Relaxed structures from a DFT study of an Al vacancy near the interface of pseudomorphic Al0.25Ga0.75N on GaN(0001)

They can include metastable forms and reference structures, such as a clean host or a free molecule. Learned potentials proposed many of the starting structures, and made any amorphous part.

A periodic cell (Al39Ga280N320, net moment 3 μB), relaxed in HSE06:
639
Lattice="12.7344 11.0283 0 -12.7344 11.0283 0 0 0 25.7721" pbc="T T T"
N -0.002 1.84 0.714
N -4.779 4.594 0.713
N -1.592 4.594 0.714
N 1.585 4.595 0.715
N 4.766 4.6 0.713
N -6.368 7.351 0.668
N -3.184 7.353 0.713
N -0.002 7.352 0.668
N 3.18 7.358 0.715
N 6.366 7.355 0.674
N -11.142 10.108 0.714
N -7.963 10.104 0.714
N -4.773 10.104 0.714
N -1.594 10.108 0.714
N 1.592 10.11 0.714
N 4.772 10.11 0.714
N 7.96 10.11 0.714
N 11.14 10.11 0.714
N -9.554 12.865 0.674
N -6.368 12.857 0.713
N -3.183 12.865 0.674
N -0.001 12.869 0.714
N 3.183 12.867 0.669
N 6.366 12.869 0.713
N 9.549 12.867 0.669
N -4.769 15.628 0.713
N -1.587 15.623 0.715
N 1.59 15.622 0.714
N 4.777 15.622 0.713
N -3.182 18.386 0.715
N -0.001 18.381 0.668
N 3.182 18.381 0.713
Ga -3.186 3.671 1.337
Ga 3.18 3.671 1.338
Ga -4.781 6.436 1.337
Ga -1.588 6.436 1.337
Ga 1.585 6.437 1.338
Ga 4.777 6.438 1.338
Ga -6.368 9.183 1.337
Ga -0.001 9.184 1.337
Ga 6.366 9.187 1.339
Ga -11.141 11.949 1.339
Ga -7.966 11.947 1.338
Ga -4.771 11.947 1.338
Ga -1.596 11.949 1.339
Ga 1.596 11.951 1.338
Ga 4.77 11.951 1.337
Ga 7.962 11.951 1.337
Ga 11.136 11.951 1.338
Ga -6.368 14.704 1.328
Ga -3.182 14.7 1.338
Ga 3.183 14.699 1.337
Ga -4.779 17.467 1.338
Ga -1.587 17.465 1.338
Ga 1.586 17.464 1.337
Ga 4.779 17.464 1.337
Ga -0.002 20.213 1.337
Ga -0.003 3.676 1.351
Ga -9.553 9.188 1.351
Ga -3.183 9.188 1.351
Ga 3.182 9.193 1.351
Ga 9.55 9.193 1.351
Ga 0.001 14.704 1.351
Ga 6.366 14.705 1.35
N -3.185 3.674 3.295
N -0.002 3.676 3.303
N 3.181 3.674 3.295
N -4.778 6.434 3.294
N -1.591 6.434 3.294
N 1.589 6.435 3.295
N 4.776 6.436 3.295
N -9.553 9.19 3.303
N -6.368 9.188 3.295
N -3.184 9.19 3.303
N -0.001 9.188 3.295
N 3.182 9.191 3.303
N 6.366 9.19 3.296
N 9.55 9.191 3.303
N -11.143 11.948 3.296
N -7.963 11.947 3.295
N -4.774 11.947 3.295
N -1.594 11.948 3.296
N 1.593 11.949 3.295
N 4.772 11.949 3.295
N 7.96 11.949 3.295
N 11.139 11.949 3.295
N -6.368 14.704 3.29
N -3.183 14.702 3.295
N -0.001 14.704 3.303
N 3.183 14.703 3.295
N 6.366 14.705 3.302
N -4.778 17.464 3.295
N -1.591 17.463 3.295
N 1.589 17.462 3.294
N 4.776 17.463 3.294
N -0.002 20.216 3.294
Ga -0.002 1.837 3.932
Ga -4.776 4.596 3.931
Ga -1.594 4.596 3.932
Ga 1.591 4.596 3.932
Ga 4.775 4.595 3.926
Ga -6.368 7.352 3.935
Ga -3.185 7.351 3.931
Ga -0.001 7.352 3.935
Ga 3.182 7.352 3.932
Ga 6.366 7.353 3.934
Ga -11.145 10.109 3.932
Ga -7.959 10.109 3.931
Ga -4.777 10.109 3.931
Ga -1.592 10.109 3.932
Ga 1.59 10.11 3.932
Ga 4.775 10.111 3.932
Ga 7.957 10.111 3.932
Ga 11.142 10.11 3.932
Ga -9.552 12.866 3.934
Ga -6.368 12.867 3.926
Ga -3.184 12.866 3.934
Ga -0.001 12.865 3.932
Ga 3.183 12.867 3.935
Ga 6.366 12.866 3.932
Ga 9.549 12.867 3.935
Ga -4.778 15.623 3.926
Ga -1.594 15.624 3.932
Ga 1.592 15.624 3.932
Ga 4.773 15.624 3.931
Ga -3.185 18.38 3.932
Ga -0.001 18.381 3.935
Ga 3.182 18.379 3.931
N -0.001 1.838 5.888
N -4.776 4.596 5.888
N -1.593 4.596 5.888
N 1.591 4.596 5.888
N 4.774 4.595 5.884
N -6.368 7.352 5.889
N -3.185 7.352 5.888
N -0.001 7.352 5.89
N 3.182 7.352 5.888
N 6.366 7.353 5.889
N -11.144 10.109 5.888
N -7.96 10.109 5.888
N -4.777 10.109 5.888
N -1.593 10.109 5.888
N 1.59 10.11 5.888
N 4.775 10.11 5.888
N 7.957 10.11 5.888
N 11.142 10.11 5.888
N -9.552 12.866 5.889
N -6.368 12.867 5.884
N -3.185 12.866 5.889
N -0.001 12.866 5.888
N 3.182 12.867 5.89
N 6.366 12.866 5.888
N 9.55 12.867 5.89
N -4.777 15.623 5.884
N -1.593 15.624 5.888
N 1.591 15.624 5.888
N 4.774 15.624 5.888
N -3.185 18.38 5.888
N -0.001 18.381 5.89
N 3.182 18.38 5.888
Ga -3.185 3.677 6.524
Ga -0.001 3.676 6.524
Ga 3.183 3.677 6.522
Ga -4.776 6.433 6.524
Ga -1.593 6.433 6.524
Ga 1.591 6.433 6.524
Ga 4.774 6.433 6.522
Ga -9.552 9.19 6.524
Ga -6.368 9.191 6.524
Ga -3.185 9.19 6.524
Ga -0.001 9.191 6.524
Ga 3.182 9.191 6.524
Ga 6.366 9.191 6.524
Ga 9.55 9.191 6.524
Ga -11.144 11.947 6.524
Ga -7.959 11.948 6.522
Ga -4.777 11.948 6.522
Ga -1.593 11.947 6.524
Ga 1.59 11.947 6.524
Ga 4.775 11.948 6.524
Ga 7.957 11.948 6.524
Ga 11.142 11.947 6.524
Ga -6.368 14.704 6.521
Ga -3.185 14.705 6.522
Ga -0.001 14.705 6.524
Ga 3.183 14.705 6.524
Ga 6.366 14.705 6.524
Ga -4.776 17.461 6.522
Ga -1.593 17.461 6.524
Ga 1.591 17.461 6.524
Ga 4.774 17.461 6.524
Ga -0.001 20.219 6.524
N -3.185 3.677 8.48
N -0.001 3.676 8.482
N 3.183 3.677 8.478
N -4.776 6.433 8.479
N -1.593 6.433 8.479
N 1.591 6.433 8.479
N 4.774 6.433 8.478
N -9.552 9.19 8.481
N -6.368 9.19 8.479
N -3.185 9.19 8.481
N -0.001 9.191 8.479
N 3.182 9.191 8.482
N 6.366 9.191 8.479
N 9.55 9.191 8.482
N -11.144 11.947 8.479
N -7.96 11.947 8.478
N -4.777 11.947 8.478
N -1.593 11.947 8.479
N 1.591 11.947 8.479
N 4.774 11.948 8.48
N 7.957 11.948 8.48
N 11.141 11.947 8.479
N -6.368 14.704 8.48
N -3.185 14.705 8.478
N -0.001 14.705 8.482
N 3.182 14.705 8.48
N 6.366 14.705 8.482
N -4.776 17.461 8.478
N -1.593 17.462 8.479
N 1.591 17.461 8.479
N 4.774 17.461 8.479
N -0.001 20.219 8.479
Ga -0.001 1.837 9.116
Ga -4.776 4.596 9.117
Ga -1.594 4.596 9.116
Ga 1.592 4.596 9.115
Ga 4.773 4.596 9.115
Ga -6.368 7.352 9.114
Ga -3.185 7.351 9.116
Ga -0.001 7.352 9.114
Ga 3.183 7.351 9.115
Ga 6.366 7.352 9.112
Ga -11.145 10.11 9.116
Ga -7.959 10.11 9.115
Ga -4.778 10.11 9.115
Ga -1.592 10.11 9.116
Ga 1.59 10.11 9.116
Ga 4.775 10.11 9.116
Ga 7.957 10.11 9.116
Ga 11.143 10.11 9.116
Ga -9.552 12.866 9.112
Ga -6.368 12.865 9.115
Ga -3.185 12.866 9.112
Ga -0.001 12.865 9.116
Ga 3.182 12.867 9.114
Ga 6.366 12.865 9.117
Ga 9.55 12.867 9.114
Ga -4.776 15.624 9.115
Ga -1.594 15.624 9.115
Ga 1.592 15.624 9.116
Ga 4.773 15.624 9.117
Ga -3.185 18.379 9.115
Ga -0.001 18.381 9.114
Ga 3.182 18.379 9.116
N -0.002 1.835 11.072
N -4.774 4.597 11.073
N -1.596 4.597 11.073
N 1.593 4.597 11.072
N 4.772 4.597 11.072
N -3.185 7.349 11.073
N 3.182 7.35 11.072
N -6.368 7.352 11.068
N -0.001 7.352 11.067
N 6.366 7.353 11.067
N -11.146 10.11 11.072
N -7.958 10.111 11.072
N -4.779 10.111 11.072
N -1.59 10.11 11.072
N 1.588 10.111 11.073
N 4.776 10.111 11.072
N 7.956 10.111 11.072
N 11.144 10.111 11.073
N -9.552 12.866 11.067
N -6.368 12.864 11.072
N -3.185 12.866 11.067
N -0.001 12.864 11.072
N 3.182 12.867 11.068
N 6.366 12.864 11.073
N 9.55 12.867 11.068
N -4.774 15.625 11.072
N -1.595 15.625 11.072
N 1.593 15.625 11.073
N 4.772 15.625 11.073
N -3.185 18.378 11.072
N -0.001 18.381 11.067
N 3.182 18.378 11.073
Ga -3.185 3.674 11.711
Ga -0.001 3.676 11.699
Ga 3.182 3.674 11.709
Ga -4.779 6.435 11.711
Ga -1.591 6.434 11.711
Ga 1.588 6.435 11.71
Ga 4.776 6.435 11.709
Ga -9.552 9.19 11.699
Ga -6.368 9.188 11.71
Ga -3.185 9.19 11.699
Ga -0.001 9.188 11.711
Ga 3.183 9.191 11.699
Ga 6.366 9.189 11.709
Ga 9.55 9.191 11.699
Ga -11.142 11.948 11.71
Ga -7.962 11.948 11.709
Ga -4.775 11.948 11.709
Ga -1.594 11.948 11.71
Ga 1.593 11.949 11.711
Ga 4.772 11.949 11.711
Ga 7.96 11.949 11.711
Ga 11.139 11.949 11.711
Ga -6.368 14.704 11.698
Ga -3.185 14.702 11.709
Ga -0.001 14.704 11.699
Ga 3.182 14.702 11.711
Ga 6.366 14.705 11.7
Ga -4.778 17.463 11.709
Ga -1.591 17.463 11.71
Ga 1.589 17.463 11.711
Ga 4.776 17.463 11.711
Ga -0.001 20.216 11.711
N -0.002 3.676 13.647
N -9.553 9.19 13.647
N -3.184 9.19 13.647
N 3.183 9.191 13.647
N 9.55 9.191 13.647
N -6.368 14.704 13.647
N -0.001 14.704 13.647
N 6.366 14.705 13.648
N -3.185 3.642 13.672
N 3.182 3.642 13.67
N -4.807 6.451 13.672
N -1.563 6.451 13.672
N 1.56 6.451 13.67
N 4.804 6.451 13.67
N -6.368 9.155 13.67
N -0.001 9.155 13.671
N 6.366 9.157 13.67
N -11.115 11.964 13.67
N -7.99 11.964 13.67
N -4.746 11.964 13.67
N -1.622 11.964 13.67
N 1.621 11.965 13.671
N 4.744 11.965 13.671
N 7.988 11.965 13.671
N 11.111 11.965 13.671
N -3.184 14.67 13.67
N 3.183 14.67 13.672
N -4.806 17.479 13.67
N -1.563 17.479 13.67
N 1.56 17.479 13.672
N 4.804 17.479 13.672
N -0.002 20.184 13.671
Ga -0.001 1.84 14.287
Ga -4.778 4.595 14.288
Ga -1.591 4.594 14.288
Ga 1.588 4.595 14.286
Ga 4.775 4.595 14.285
Al -6.368 7.352 14.274
Ga -3.185 7.354 14.288
Al -0.001 7.352 14.274
Ga 3.182 7.355 14.286
Al 6.366 7.354 14.27
Ga -11.143 10.108 14.287
Ga -7.962 10.107 14.286
Ga -4.775 10.107 14.286
Ga -1.594 10.108 14.287
Ga 1.592 10.109 14.288
Ga 4.773 10.109 14.287
Ga 7.959 10.109 14.287
Ga 11.14 10.109 14.288
Al -9.553 12.866 14.27
Ga -6.368 12.868 14.285
Al -3.183 12.866 14.27
Ga -0.001 12.868 14.287
Al 3.183 12.867 14.274
Ga 6.366 12.869 14.288
Al 9.549 12.867 14.274
Ga -4.778 15.623 14.285
Ga -1.59 15.623 14.286
Ga 1.589 15.623 14.288
Ga 4.776 15.623 14.288
Ga -3.184 18.383 14.286
Al -0.001 18.38 14.274
Ga 3.182 18.382 14.288
N -0.002 1.873 16.244
N -4.807 4.578 16.245
N -1.563 4.578 16.244
N 1.559 4.578 16.242
N 4.804 4.578 16.243
N -6.368 7.353 16.17
N -3.184 7.387 16.245
N 0 7.352 16.169
N 3.181 7.389 16.242
N 6.366 7.356 16.163
N -11.114 10.091 16.244
N -7.991 10.09 16.242
N -4.746 10.09 16.242
N -1.622 10.091 16.244
N 1.621 10.092 16.244
N 4.744 10.093 16.244
N 7.988 10.093 16.244
N 11.111 10.092 16.244
N -9.555 12.865 16.163
N -6.368 12.9 16.243
N -3.182 12.865 16.163
N -0.001 12.901 16.244
N 3.183 12.867 16.169
N 6.366 12.902 16.244
N 9.549 12.867 16.169
N -4.806 15.606 16.243
N -1.561 15.607 16.242
N 1.561 15.606 16.244
N 4.805 15.607 16.245
N -3.183 18.417 16.242
N -0.002 18.38 16.169
N 3.182 18.415 16.245
Ga -3.185 3.668 16.848
Al -0.002 3.676 16.843
Ga 3.179 3.665 16.841
Ga -4.784 6.438 16.848
Ga -1.585 6.437 16.848
Ga 1.584 6.437 16.848
Ga 4.782 6.442 16.841
Al -9.553 9.19 16.844
Ga -6.368 9.183 16.849
Al -3.184 9.19 16.844
Ga 0 9.181 16.848
Al 3.183 9.191 16.843
Ga 6.366 9.184 16.847
Al 9.55 9.191 16.843
Ga -7.971 11.949 16.841
Ga -4.765 11.949 16.841
Ga -11.138 11.951 16.847
Ga -1.599 11.951 16.847
Ga 1.598 11.952 16.848
Ga 4.767 11.952 16.848
Ga 7.965 11.952 16.848
Ga 11.134 11.952 16.848
Al -6.368 14.704 16.835
Ga -3.181 14.694 16.841
Al -0.001 14.704 16.843
Ga 3.183 14.697 16.848
Al 6.366 14.705 16.844
Ga -4.784 17.47 16.841
Ga -1.587 17.465 16.848
Ga 1.583 17.465 16.848
Ga 4.781 17.466 16.848
Ga -0.002 20.21 16.848
N -0.002 3.676 18.736
N -9.554 9.19 18.736
N -3.183 9.19 18.736
N 3.183 9.192 18.736
N 9.549 9.192 18.736
N -6.368 14.704 18.738
N -0.001 14.704 18.735
N 6.366 14.706 18.736
N -3.185 3.64 18.805
N 3.179 3.633 18.795
N -4.809 6.453 18.806
N -1.559 6.452 18.805
N 1.561 6.45 18.806
N 4.81 6.458 18.795
N -6.368 9.156 18.806
N 0.001 9.152 18.805
N 6.366 9.157 18.805
N -11.115 11.964 18.805
N -7.999 11.965 18.795
N -4.738 11.965 18.795
N -1.622 11.964 18.805
N 1.625 11.967 18.805
N 4.742 11.968 18.805
N 7.99 11.968 18.805
N 11.107 11.967 18.805
N -3.181 14.661 18.795
N 3.183 14.668 18.805
N -4.812 17.486 18.794
N -1.564 17.479 18.806
N 1.557 17.48 18.805
N 4.807 17.481 18.806
N -0.003 20.18 18.805
Ga -0.003 1.846 19.409
Ga -4.784 4.593 19.409
Ga -1.586 4.591 19.409
Ga 1.585 4.589 19.41
Ga 4.784 4.589 19.387
Al -6.368 7.354 19.409
Ga -3.183 7.36 19.409
Al 0.001 7.351 19.409
Ga 3.186 7.361 19.41
Al 6.366 7.355 19.405
Ga -11.139 10.103 19.409
Ga -7.969 10.107 19.41
Ga -4.768 10.107 19.41
Ga -1.598 10.103 19.409
Ga 1.598 10.106 19.409
Ga 4.767 10.108 19.409
Ga 7.965 10.108 19.409
Ga 11.134 10.106 19.409
Al -9.555 12.865 19.405
Ga -6.368 12.878 19.387
Al -3.182 12.865 19.405
Ga 0.001 12.874 19.409
Al 3.183 12.868 19.408
Ga 6.366 12.876 19.409
Al 9.549 12.868 19.408
Ga -4.787 15.618 19.386
Ga -1.588 15.617 19.41
Ga 1.584 15.619 19.409
Ga 4.781 15.621 19.409
Ga -3.188 18.389 19.41
Al -0.003 18.379 19.409
Ga 3.181 18.388 19.409
N 4.591 4.701 21.299
N -6.368 7.351 21.299
N -0.001 7.351 21.299
N 6.366 7.367 21.298
N -6.368 12.653 21.298
N -9.564 12.859 21.298
N -3.173 12.859 21.298
N 3.184 12.869 21.298
N 9.548 12.869 21.298
N -4.593 15.73 21.298
N -0.002 18.379 21.299
N -0.006 1.875 21.368
N -4.811 4.577 21.367
N -1.567 4.575 21.367
N 1.538 4.575 21.368
N -3.181 7.383 21.368
N 3.173 7.409 21.368
N -11.116 10.086 21.368
N -8.005 10.072 21.368
N -4.732 10.072 21.368
N -1.621 10.086 21.368
N 1.621 10.097 21.367
N 4.741 10.098 21.368
N 7.991 10.098 21.368
N 11.111 10.097 21.367
N 0.003 12.903 21.368
N 6.366 12.907 21.368
N -1.54 15.604 21.368
N 1.565 15.603 21.367
N 4.808 15.606 21.367
N -3.176 18.438 21.368
N 3.179 18.411 21.368
Ga 3.149 3.643 21.991
Ga -3.189 3.669 21.972
Al -0.013 3.674 21.974
Ga -4.784 6.438 21.971
Ga -1.583 6.434 21.971
Ga 1.585 6.437 21.97
Ga 4.786 6.479 21.991
Al -9.561 9.179 21.974
Ga -6.368 9.182 21.97
Al -3.176 9.179 21.974
Ga 0.003 9.179 21.972
Al 3.179 9.203 21.974
Ga 6.366 9.196 21.973
Al 9.553 9.203 21.974
Ga -11.148 11.944 21.973
Ga -8.006 11.934 21.991
Ga -4.731 11.934 21.991
Ga -1.588 11.944 21.973
Ga 1.601 11.954 21.972
Ga 4.767 11.957 21.972
Ga 7.965 11.957 21.972
Ga 11.131 11.954 21.972
Ga -3.151 14.671 21.991
Al 0.011 14.702 21.974
Ga 3.186 14.697 21.972
Al 6.366 14.706 21.973
Ga -4.789 17.508 21.991
Ga -1.587 17.465 21.97
Ga 1.581 17.462 21.971
Ga 4.782 17.466 21.971
Ga -0.005 20.208 21.972
N -3.187 3.637 23.929
N 3.169 3.631 23.936
N -0.006 3.675 23.868
N -4.81 6.453 23.929
N -1.557 6.451 23.929
N 1.557 6.453 23.929
N 4.806 6.467 23.936
N -6.368 9.15 23.929
N -9.556 9.186 23.868
N -3.18 9.186 23.868
N 0.001 9.15 23.929
N 3.182 9.196 23.868
N 6.366 9.155 23.931
N 9.55 9.196 23.868
N -11.113 11.965 23.931
N -8.005 11.958 23.936
N -4.731 11.958 23.936
N -1.624 11.965 23.931
N 1.626 11.969 23.93
N 4.741 11.97 23.929
N 7.991 11.97 23.93
N 11.106 11.969 23.93
N -3.172 14.66 23.936
N 0.004 14.703 23.868
N 3.184 14.665 23.929
N 6.366 14.705 23.866
N -4.809 17.495 23.936
N -1.559 17.482 23.929
N 1.555 17.479 23.929
N 4.808 17.481 23.929
N -0.003 20.179 23.929
N -6.368 14.704 24.06
Ga -0.003 1.843 24.534
Ga -4.782 4.593 24.532
Ga -1.592 4.592 24.533
Ga 1.577 4.594 24.535
Ga 4.755 4.606 24.517
Al -6.368 7.351 24.54
Ga -3.183 7.354 24.532
Al -0.001 7.352 24.541
Ga 3.177 7.365 24.535
Ga -11.142 10.105 24.533
Ga -7.968 10.097 24.534
Ga -4.769 10.097 24.535
Ga -1.595 10.105 24.533
Ga 1.594 10.11 24.533
Ga 4.77 10.11 24.533
Ga 7.962 10.11 24.533
Ga 11.138 10.11 24.533
Ga -6.368 12.844 24.517
Ga 0.001 12.871 24.533
Al 3.183 12.868 24.541
Ga 6.366 12.873 24.532
Al 9.549 12.868 24.541
Ga -4.758 15.634 24.517
Ga -1.579 15.623 24.535
Ga 1.589 15.62 24.533
Ga 4.779 15.621 24.532
Ga -3.179 18.393 24.535
Al -0.001 18.38 24.541
Ga 3.181 18.382 24.532
Al 6.366 7.358 24.551
Al -9.557 12.863 24.55
Al -3.18 12.863 24.55
